Computed values

compound  system  functional  remark  result
dehydrated amorphous SiO<sub>2</sub> with strained, exposed Si sites and 1.4 free OH/nm²  intact adsorbed BuSH, coverage 0.69 per nm²  r²SCAN on r²SCAN+rVV10 geometries  one small patch, and a learned potential made the glass; the surface is metastable, as it has a lower form  adsorption-induced vacuum level shift ΔE<sub>vac</sub> (relative to the surface without adsorbate) -0.76 eV
c-boron nitride  interstitial Zn, charge +2, no free-carrier scattering, 1e20 defects/cm³  PBEsol (partly with r²SCAN force constants) + T-matrix and Boltzmann transport  the same calculation in r2SCAN missed its lab check on dopants that give free carriers; the defect's scattering is probably a little low; from a small supercell, whose images affect the defect strongly  mean phonon-defect scattering rate τ⁻¹ at 3 THz from the force-constant perturbation V<sub>K</sub> alone 0.25 ns⁻¹; mean phonon-defect scattering rate τ⁻¹ at 4 THz from the force-constant perturbation V<sub>K</sub> alone 0.81 ns⁻¹; mean phonon-defect scattering rate τ⁻¹ at 6 THz from the force-constant perturbation V<sub>K</sub> alone 4.4 ns⁻¹; mean phonon-defect scattering rate τ⁻¹ at 8 THz from the force-constant perturbation V<sub>K</sub> alone 17 ns⁻¹; mean phonon-defect scattering rate τ⁻¹ at 12 THz from the force-constant perturbation V<sub>K</sub> alone 140 ns⁻¹; mean phonon-defect scattering rate τ⁻¹ at 16 THz from the force-constant perturbation V<sub>K</sub> alone 190 ns⁻¹